[PBEsol] P diffusion along the coincidence interface of Mo(001) with TiN(001), near-coincidence 8:9 cell, rotated through 45°, TiN layer under -0.7% and -0.7% in-plane strain (remark: the same calculation in r2SCAN missed its lab check; an idealized interface): excess energy of P on a substitutional site over the most favorable P configuration there = 0.00 eV, energy of the P_Mo–V_Mo pair relative to the most stable P state there = 0.80 eV, excess energy of interstitial or interstitialcy P over the most favorable P state there = 1.11 eV
[r2SCAN ΔSCF on r2SCAN+rVV10 geometries] ZrO2(-111) (monoclinic, hydroxylated, bridging OH at 4.5 nm⁻²), C atom (bonded to 2 C and S) of intact adsorbed PhSH, adsorbed at a surface density of 0.75 × 10¹⁴ per cm² (remark: not checked against measurements; at best metastable, as a reacted form is lower): core-level C 1s binding-energy shift (relative to C bonded to 2 C and S in gaseous PhSH) = -0.64 eV, initial-state part of the C 1s shift (relative to C bonded to 2 C and S in gaseous PhSH) = 0.49 eV, final-state (screening) part of the C 1s shift (relative to C bonded to 2 C and S in gaseous PhSH) = -1.13 eV
[r2SCAN-D4/SMD//B3LYP-D4] Si(OH)3–CH3 + OH⁻(aq) (Si–C cleavage, low-k SiCOH cluster model), no added explicit waters, c(etchant) = 1 mol dm⁻³, via an associative pathway (remark: this method missed its lab check; B3LYP-D4 and ωB97M-V disagree, so the saddle may be misplaced; with so few waters the barrier may be far off): activation free energy at 25 °C (largest rise from the reactants or any earlier minimum) = 111.7 kJ/mol, common logarithm of the transition-state theory (TST) rate per bond per second in 1 molar etchant at 25 °C = -6.8
[r2SCAN+rVV10] NH2/H-terminated GaN(10-10) (one NH2 on each top-layer Ga, one H on each top-layer N), surface N atom (bonded to 2 H and Ga, and to Hf of the adsorbate; donating an H bond to N; 0.1 Å above the adsorbate-free surface's top heavy atom) beside the adsorbed product of the step N-H* + Hf(NMe2)4 → N-Hf(NMe2)3* + HNMe2, adsorbed at a surface density of 1.01 × 10¹⁴ per cm² (remark: the product may have lower forms): bond distance R(N–H) = 1.02 Å, bond distance R(N–Ga) = 1.92 Å, N–Hf bond length to the adsorbate = 2.40 Å, H-bond distance between its own H and the accepting N atom = 2.29 Å
[harmonic transition-state theory on optB88-vdW//rev-vdW-DF2] dissociation of adsorbed HCHO into adsorbed CH2 and O on Mo(110) at an EtCp precoverage of 2.3 nm⁻², supercell area of 1.75 nm² (remark: the same calculation in rev-vdW-DF2 missed its lab check on clean surfaces' barriers): log10 of the forward rate constant in s⁻¹ at 200 °C = 8.6, log10 of the forward rate constant in s⁻¹ at 300 °C = 9.4, log10 of the forward rate constant in s⁻¹ at 400 °C = 10.0, base-10 logarithm of the per-site reverse rate constant in s⁻¹ at 300 °C and unit coverages = -4.7
[r2SCAN] V2AlC in P63/mmc, hexagonal, interstitial Pt (remark: not checked against measurements): dissolution energy of Pt, referenced to bulk Pt = 1.66 eV
[HISS] substitutional N on an O site with added H near the amorphous SiO2/amorphous InGaZnO4 interface, 1.1 Å from interface 2 on the amorphous InGaZnO4 side (remark: one site in one model; a metastable level in HSE06; the passivant doesn't stay bonded at the defect; the defect moves or rebonds away from this site; includes a wider rearrangement of the stack; an unsure charge correction; its depth differs with its charge; the same calculation in HSE06 missed its lab check): (+4/+2) charge transition level above the a-InGaZnO4 VBM = 2.42 eV
[transition-state theory on RPBE//r2SCAN+rVV10] Ge(100)-(2×1) surface with one OH and one H per dimer (all OH on the same side of the dimer row), etch step (*Ge)2(*GeH)Ge(OH) + HF(g) → (*Ge)2(*GeH)GeF + H2O(g) (HF replacing OH), at the Ge initially bonded to O at 1.80 Å and to Ge at 2.44, 2.45 and 2.52 Å, breaking its 1.80 Å bond, 1.28 nm² cell (remark: r2SCAN+rVV10 missed its lab check on barriers): log10 of the reaction rate per free site in s⁻¹ from the gas phase at 1 Torr and 250 °C = -0.2, log10 of the reaction rate per free site in s⁻¹ from the gas phase at 1 Torr and 600 °C = 0.6, log10 of the forward rate constant (s⁻¹) at 25 °C, starting from the adsorbed reactant = 0.7, log10 of the forward rate constant (s⁻¹) at 250 °C, starting from the adsorbed reactant = 5.5, log10 of the forward rate constant (s⁻¹) at 600 °C, starting from the adsorbed reactant = 8.1
[rev-vdW-DF2] Ir(CH2CHCH2)3* → Ir(CH2CHCH2)2* + CH2CHCH2* on Ir(111) precovered with 7.4 O atoms/nm², supercell area of 1.61 nm² (remark: this method missed its lab check on clean surfaces' barriers; any barrier to entering the layer is left out): ETS relative to the gas-phase reactant = -0.99 eV
[r2SCAN+rVV10] anatase polymorph of TiO2 with 1 In and 1 P incorporated substitutionally at Ti sites for every 16 formula units, lowest-energy configuration found, zero stress, space group Pm, axes of the ideal anatase cell with a ≤ b (remark: not checked against measurements): a-axis lattice constant = 3.716 Å, b lattice parameter = 3.835 Å, unit-cell dimension c = 9.721 Å, V/Z = 34.64 Å3
[r2SCAN+rVV10] α-cristobalite SiO2(101) surface with 4.9 single silanol groups/nm², reaction O-AlMe2* + H2O2 → O-AlMe(OOH)* + CH4 (co-reactant's ligand exchange; following O-H* + AlMe3 → O-AlMe2* + CH4; the grafted Al is bonded to one O and one OH of the surface), cell area 1.63 nm²: top of the slab's occupied states referenced to vacuum before the step = -6.67 eV, slab LUMO energy relative to vacuum before the reaction step = -1.56 eV, change in outward electric dipole moment per cell on forming the activated complex from the unreacted surface = 0.13 e Å
[r2SCAN] IrSi in Pnma, orthorhombic, interstitial Cl, most favorable site, Cl coordination: 1 Si + 3 Ir, host Si off-lattice: Cl vibrational energy ħω (lowest of three modes, frozen host lattice) = 43 meV, Cl vibrational energy ħω (middle of three modes, frozen host lattice) = 47 meV, highest vibrational mode energy ħω of Cl (host atoms fixed) = 47 meV
[HSE06] Si3N4 capped with SiO2, N atom (bonded to 1 N at 1.33 Å and 2 Si at 1.74 to 1.79 Å; 2.6 Å from the defect's centre; 5.2 Å into the amorphous Si3N4 from the interface) at interstitial O (charge +1; spin moment 1 μB; 2.9 Å into the amorphous Si3N4 from the interface) in a stack (remark: one small model of the interface; atoms move off their sites): ground-state intrinsic atomic orbital (IAO) charge on the nitrogen atom = -0.57 e
[PBEsol] KNbO3 (perovskite), (111) epitaxial film at a biaxial misfit strain of -2%, R3m phase (remark: not checked against measurements): strain energy relative to the unstrained cell = 44.4 meV per formula unit, ½(σ11 + σ22) in the film plane (positive when tensile) = -6.0 GPa
[binary-encounter-Bethe (BEB) theory on G0W0 levels//ωB97X-D3(BJ)] gaseous GaCp3, name: tris(cyclopentadienyl)gallium (remark: not checked against measurements): total electron-impact ionization cross section Q_ion(10 eV) = 1.52 Å², total electron-impact ionization cross section Q_ion(12 eV) = 3.73 Å², total electron-impact ionization cross section Q_ion(15 eV) = 8.36 Å², total electron-impact ionization cross section Q_ion(20 eV) = 16.9 Å², total electron-impact ionization cross section Q_ion(30 eV) = 29.1 Å², total electron-impact ionization cross section Q_ion(50 eV) = 38.7 Å²
[PBEsol] Si/Zr(0001) (single adatom) (remark: the same calculation in r2SCAN+rVV10 missed its lab check on barriers): Ea for hopping along the fast-diffusion direction = 0.185 eV